crystal, space group, case, method, remark, result
Cs2PdZnBr6, I4/mmm, -, GGA-PBEsol, -, me* 0.65 m0
NiPd5Si3, I-4m2, -, r2SCAN meta-GGA, -, electronic density of states near the Fermi level (within about 0.2 eV) 0.475 states/eV per atom; single-crystal elastic constant C11 245.0 GPa; single-crystal elastic constant C12 139.9 GPa; single-crystal elastic constant C13 136.2 GPa; single-crystal elastic constant C33 263.0 GPa; single-crystal elastic constant C44 43.48 GPa
Ca2Ir2Al, Immm, "under uniaxial strain of +1.5% in the [001] direction, other dimensions fixed", r2SCAN meta-GGA, -, average nearest-neighbor distance ⟨dNN⟩ 2.717 Å; shortest bond length from Ir to its first coordination sphere 2.515 Å; maximum first-shell Ir–neighbour separation r_max 2.603 Å
MnPdP, Pmmn, ↑↑↓↓ spin order, LDA+SOC, doubtful: it includes the strain energy of another functional's geometry, ΔE vs. the calculation with initially parallel spins 96.57 meV per Mn atom
Mn2FeAl3, P4/mmm, -, PBEsol+DMFT, -, largest long-lived d-shell local moment in the paramagnetic state 2.115 μB; maximum instantaneous local moment of a d shell 2.660 μB
Sn2HfSSe5, P3m1, -, HISS, -, calculated minimum direct energy gap 1.880 eV; hole effective mass (harmonic mean over directions) 0.507 m0
ScInTe2, R-3m, -, HSE06 hybrid DFT, -, electronic density of states near the Fermi level (within about 0.2 eV) 0.105 states/eV per atom; Hill shear modulus 21.95 GPa; Young's modulus (Voigt–Reuss–Hill average) 54.31 GPa; single-crystal elastic constant C11 64.17 GPa; single-crystal elastic constant C12 17.32 GPa; single-crystal elastic constant C13 22.11 GPa
Ba3V2O8, R-3m, -, TASK, -, me* 2.68 m0
BaAgAlF6, P312, at 6 GPa, HSEsol, -, calculated band-gap energy 4.95 eV
YZnSn2, P4/nmm, +1.2% uniaxial strain along [100], r2SCAN meta-GGA, -, electronic density of states near the Fermi level (within about 0.2 eV) 0.375 states/eV per atom; elastic strain energy 0.869 meV/atom; tension-positive uniaxial stress 1.087 GPa
Fe6CGe2, P-62m, -, r2SCAN meta-GGA, -, electronic density of states near the Fermi level (within about 0.2 eV) 0.416 states/eV per atom; spin polarization near the Fermi level -44.16 %; Hill shear modulus 76.33 GPa; Young's modulus (Voigt–Reuss–Hill average) 201.9 GPa; single-crystal elastic constant C11 268.8 GPa; single-crystal elastic constant C12 163.9 GPa
VRuCo2, P4/mmm, -, AM05, -, atomic volume 11.3 Å^3/atom